Crystal & Space group & System & Method & Remark & Isotropic component of the ¹⁷⁷Hf hyperfine tensor [MHz] & ¹⁷⁷Hf anisotropic hyperfine parameter b (A∥ = a + 2b) [MHz] \\
\hline
monoclinic HfO2 & P21/c & In on Hf's site next to Y on Hf's site, charge -1, spin 1/2, about C1 symmetry, nucleus: Hf with 7 O at 2.06 to 2.16 Å, 2.1 Å from the atom with the most spin & DFT-HSE06 & this charge is never the stable one; the isotropic part lacks core polarization & -21.5 & -0.68 \\